Calculated properties

thermal ALD of Ru on Ru(10-15) using Ru(acac)2(CO)<sub>2</sub> and H<sub>2</sub>, doses: 10 Pa for 2 s then 100 Pa for 10 s, with 5 s purges, acac: acetylacetonate / a mean-field microkinetic model on rev-vdW-DF2 (worse than guessing on published processes) (remark: this model missed its lab check; every site acts as a step edge in the model; the model has no sink for the precursor's carbon, so any that stays limits growth; no growth of Ru, with solid C favoured; that may be false, as this functional puts deposition too far uphill) / net growth per cycle (GPC) of Ru at 300 °C 0.15 atoms/nm² / net growth per cycle (GPC) of Ru at 400 °C 0.084 atoms/nm²